Computed values

LAK on r2SCAN geometries run on reduced-density amorphous InGaZnO₄ (ρ = 5.53 g cm⁻³), Zn atom (with a share of the trapped electrons; neighbours O at 1.98, 2.20 and 2.23 Å; nearest metal Ga at 2.42 Å; 1.77 Å from the defect) at an O vacancy (charge 0; the missing O was bonded to 1 Ga and 2 Zn; nearest metals Ga at 1.4 Å, Zn at 1.8 Å, Ga at 2.9 Å, Zn at 3.1 Å and Ga at 3.8 Å) (remark: such values missed their lab check; a learned potential made the glass) finished: ⁶⁷Zn quadrupolar coupling constant C_Q = -32.9 MHz, EFG tensor asymmetry = 0.12